Calculations on Cu2CoF9 (C2/m) with r2SCAN+U yield a m_e*[100] of 1.2 m_e, an electron effective mass along the b axis of 1.4 m_e and a conduction-band effective mass along c of 20 m_e.
Calculations on the cesium thallium yttrium selenide CsTlY2Se4 (P-6m2, No. 187) with r2SCAN+rVV10 yield a calculated E_gap of 1.84 eV.
Calculations on PdAg5Au4 intermetallic (P4/mmm, No. 123) with r2SCAN yield a density of states at the Fermi level with spin-orbit coupling of 0.28 per eV per atom.
Calculations on Rb3Ag2CdCl9 (P-3m1) with r2SCAN+rVV10 yield a V_zz(Ag) of -0.25 ×10²¹ V/m², an EFG asymmetry (Ag) of 0.00, a V_zz(Cd) of -0.54 ×10²¹ V/m² and an EFG asymmetry (Cd) of 0.00.
With r2SCAN, we obtain for RuZn5 intermetallic (Immm, No. 71) a V_zz(Ru) of -2.47 ×10²¹ V/m², an EFG asymmetry (Ru) of 0.55, an absolute value of the nuclear quadrupole coupling constant of ruthenium of 27.5 MHz and a highest ν_NQR(Ru) of 7.83 MHz.
With r2SCAN+rVV10 shifted to the HSE06 gap, we obtain for Cs2NaYSb2 (Ibam) a long-wavelength refractive index of 2.51, a clamped-ion dielectric permittivity ε(∞) of 6.30, a 589 nm refractive index of 3.19, a long-wavelength birefringence of 0.153, an optical birefringence at 589 nm of 0.694 and a photon energy at which the direct absorption coefficient reaches 1 μm⁻¹ of 2.14 eV.
With r2SCAN, we obtain for Ti3Ni3Rh (P63/m) a Drude plasma energy ħΩ_p of 2.44 eV, a root-mean-square Fermi velocity of 2.02 ×10⁵ m/s, a resistivity–mean free path product (ρλ) of 19.1 ×10⁻¹⁶ Ω m², a minimum plasma frequency of 2.08 eV, a plasma frequency along the direction where it is highest of 3.03 eV and a resistivity scaling figure of merit ρλ for the best axis of 11.8 ×10⁻¹⁶ Ω m².
With r2SCAN+SOC, we obtain for C11H16ClNO3 (P-1, No. 2) a spin splitting ΔE_VB of 0.00 meV, a valence-band spin-splitting strength α_v of 0.00 eV Å, a conduction-band spin splitting of 0.00 meV and a conduction band spin splitting parameter α_c of 0.00 eV Å.